Calculated properties

Calculations on half-Heusler VCoSn with PET-OMAD-S (machine-learned potential) (remark: without LO-TO splitting) yield a highest-frequency Γ mode without LO–TO splitting of 271 cm⁻¹. Calculations on ordered Zn$_{0.5}$Mg$_{0.5}$Se$_{0.25}$Te$_{0.75}$ (space group R3m, no. 160) (+2% [11$\bar{2}$0] uniaxial strain) with PET-MAD-S 1.6 (machine-learned potential) (remark: without LO-TO splitting) yield a highest-frequency Γ mode without LO–TO splitting of 295 cm⁻¹. With MACE-MPA-0 (machine-learned potential), we obtain for YGaOSe2 (space group P4/nmm) (remark: without LO-TO splitting) a highest-frequency Γ mode without LO–TO splitting of 477 cm⁻¹. With PET-OMat-S (machine-learned potential), we obtain for ordered InAl$_{0.5}$Ga$_{0.5}$BSb$_3$ (space group P1, no. 1) (remark: without LO-TO splitting) a highest-frequency Γ mode without LO–TO splitting of 520 cm⁻¹. With sX-LDA, we obtain for zinc-blende beryllium monosulfide (space group F$\bar{4}$3m, no. 216) (+2% (110) biaxial strain, out-of-plane dimension fixed) (remark: without LO-TO splitting) a highest-frequency Γ mode without LO–TO splitting of 571 cm⁻¹. With PET-OMat-S+D3(BJ) (machine-learned potential), we obtain for ordered GaP$_{0.4}$As$_{0.4}$Sb$_{0.2}$ (space group R3m, no. 160) (pressure: 3 GPa) (remark: without LO-TO splitting) a highest-frequency Γ mode without LO–TO splitting of 376 cm⁻¹. With DFT-PBEsol, we obtain for NaCrTiS4 (space group Cm) (at 5 GPa) (remark: without LO-TO splitting) a highest-frequency Γ mode without LO–TO splitting of 424 cm⁻¹. Calculations on LiNi$_2$Si (space group Fm$\bar{3}$m, no. 225) with AM05 (remark: without LO-TO splitting) yield a highest-frequency Γ mode without LO–TO splitting of 525 cm⁻¹. With DFT-HSE06, we obtain for Hg$_3$NBr$_3$ (space group Pm, no. 6) (remark: without LO-TO splitting) a highest-frequency Γ mode without LO–TO splitting of 550 cm⁻¹. With PET-OMAD-S (machine-learned potential), we obtain for Ti$_2$NbMoN$_4$ (space group P$\bar{6}$m2, no. 187) (remark: without LO-TO splitting) a highest-frequency Γ mode without LO–TO splitting of 604 cm⁻¹. Calculations on Zn$_2$AgB (space group R3m, no. 160) with DFT-PBEsol (remark: without LO-TO splitting) yield a highest-frequency Γ mode without LO–TO splitting of 479 cm⁻¹. With DFT-r2SCAN, we obtain for L12-ordered Au$_3$Cu (-4.5% [111] uniaxial strain) (remark: without LO-TO splitting) a highest-frequency Γ mode without LO–TO splitting of 171 cm⁻¹. Calculations on ordered Sn$_{0.25}$Ge$_{0.5}$Si$_{0.25}$Se$_2$ (space group P$\bar{4}$, no. 81) with DFT-r2SCAN (remark: without LO-TO splitting) yield a highest-frequency Γ mode without LO–TO splitting of 433 cm⁻¹. With MACE-MPA-0 (machine-learned potential), we obtain for EuCuCoP2 (space group I-4m2) (remark: without LO-TO splitting) a highest-frequency Γ mode without LO–TO splitting of 307 cm⁻¹. With DFT-r2SCAN, we obtain for AgZnAsS$_4$ (space group I$\bar{4}$, no. 82) (remark: without LO-TO splitting) a highest-frequency Γ mode without LO–TO splitting of 390 cm⁻¹. With DFT-r2SCAN, we obtain for α2-Ti$_3$Ga (remark: without LO-TO splitting) a highest-frequency Γ mode without LO–TO splitting of 297 cm⁻¹.